r²SCAN+U run on NdFeO3 (space group Pnma) (remark: 4f moments left out) finished: net magnetic moment μ = 0.00 μB per atom
r²SCAN run on rhombohedral AgC32Co8Li7O32 (space group R3m) finished: net magnetic moment μ = 0.00 μB per atom
r²SCAN run on Hf8O13Se3 (space group P1) finished: net magnetic moment μ = 0.00 μB per atom
rev-vdW-DF2 run on hexagonal ArXe35 (space group P-6m2) finished: net magnetic moment μ = 0.00 μB per atom
r²SCAN run on Fe3Ga2 (space group C2/m) finished: net magnetic moment μ = 1.50 μB per atom
r²SCAN+rVV10 run on AgSn4Se5 (space group I4/m) finished: net magnetic moment μ = 0.00 μB per atom
r²SCAN run on hexagonal Hf2Os3Si (hafnium osmium silicide) (space group P6_3/mmc) finished: net magnetic moment μ = 0.00 μB per atom
r²SCAN+rVV10 run on trigonal Ac2BaSbTe2 (space group P-3m1) finished: net magnetic moment μ = 0.00 μB per atom
r²SCAN run on HfZrSe (space group P4/nmm) (remark: the magnetic order is undecided) finished: net magnetic moment μ = 0.00 μB per atom
r²SCAN+rVV10 run on hexagonal KLa3Te4 (potassium lanthanum telluride) (space group P6_3/mmc) finished: net magnetic moment μ = 0.00 μB per atom
r²SCAN run on orthorhombic KCuSnTe2 (potassium copper tin telluride) (space group Pnma) finished: net magnetic moment μ = 0.00 μB per atom
r²SCAN+rVV10 run on cubic Cu2PSe3Tl (space group P2_13) finished: net magnetic moment μ = 0.00 μB per atom
r²SCAN run on tetragonal HfTiO4 (hafnium titanium oxide) (space group I-4m2) finished: net magnetic moment μ = 0.00 μB per atom
r²SCAN run on rhombohedral La2RuOs3 intermetallic (space group R-3m) finished: net magnetic moment μ = 0.14 μB per atom
r²SCAN run on tetragonal BF4Na (space group I-4) finished: net magnetic moment μ = 0.00 μB per atom
r²SCAN+U+rVV10 run on triclinic Fe2Mo3O12 (iron molybdenum oxide) (space group P-1) finished: net magnetic moment μ = 0.00 μB per atom